First-principles data

Calculations on an Al-on-Ti substitution (Al_Ti) in TiSi2 (space group Fddd) (rich limits set by the pure elements or spontaneous vacancies, ignoring other compounds) with RPBE on r2SCAN geometries (remark: not checked against measurements) yield a heat of solution of bulk aluminum at the Ti-rich limit of 2.93 eV and a heat of solution of bulk aluminum at the Si-rich limit of 1.38 eV.